First-principles data

Compound & Space group & System & Theory & Remark & Result \\
\hline
NbTi$_{2}$MoS$_{8}$ & P$\bar{6}$m2, hexagonal & [11$\bar{2}$0] axis strained uniaxially by +1.6% & optB88-vdW & - & density of states within about 0.4 eV of the Fermi level 0.387 states/eV per atom \\
Al$_{3}$S$_{4}$ & Fd$\bar{3}$m, cubic & applied [001]–[110] shear of +2.25% & PBE & - & density of states within about 0.4 eV of the Fermi level 0.235 states/eV per atom \\
PdRuFe$_{4}$ & Cmme, orthorhombic & (001) plane strained biaxially by +1.2% & PBE & - & density of states within about 0.4 eV of the Fermi level 0.984 states/eV per atom; spin polarisation near the Fermi level -16.02 %; largest spin moment on one atom 2.764 μB; mean in-plane stress, positive in tension 3.800 GPa \\
Fe$_{6}$Al$_{2}$SnSi$_{3}$ & P3m1, trigonal & - & r²SCAN+rVV10 & - & density of states within about 0.4 eV of the Fermi level 0.480 states/eV per atom; spin polarisation near the Fermi level -20.94 %; largest spin moment on one atom 1.861 μB \\
Ta$_{2}$SiS & Amm2, orthorhombic & - & PBE & - & density of states within about 0.4 eV of the Fermi level 0.599 states/eV per atom \\
CaMn$_{4}$O$_{8}$ & R$\bar{3}$m, rhombohedral & (0001) plane strained biaxially by +0.5% & PW91 & - & density of states within about 0.4 eV of the Fermi level 0.405 states/eV per atom; spin polarisation near the Fermi level -99.61 %; largest spin moment on one atom 2.372 μB \\
Si$_{5}$GeP$_{8}$ & Pm, monoclinic & (010) plane strained biaxially by -3% & r²SCAN & - & density of states within about 0.4 eV of the Fermi level 0.083 states/eV per atom \\
NbWMo$_{2}$Se$_{8}$ & P3m1, trigonal & (0001) plane strained biaxially by -3% & rev-vdW-DF2 & - & density of states within about 0.4 eV of the Fermi level 0.255 states/eV per atom \\
TaSiC$_{2}$ & P3m1, trigonal & (10$\bar{1}$0) plane strained biaxially by -1% & RPBE & - & density of states within about 0.4 eV of the Fermi level 0.310 states/eV per atom \\
AlNb2Mo3Co7 & R3m & - & r²SCAN & - & density of states within about 0.4 eV of the Fermi level 0.897 states/eV per atom; spin polarisation near the Fermi level -19.91 %; largest spin moment on one atom 1.975 μB \\
Li$_{4}$NbAg$_{3}$O$_{8}$ & C2/m, monoclinic & same cell size and shape as Li$_{4}$NbCu$_{3}$O$_{8}$ & r²SCAN & doubtful & density of states within about 0.4 eV of the Fermi level 0.361 states/eV per atom \\
InCuO & Aem2, orthorhombic & [100] axis strained by -1.5%, remaining dimensions unchanged & r²SCAN & - & density of states within about 0.4 eV of the Fermi level 0.160 states/eV per atom \\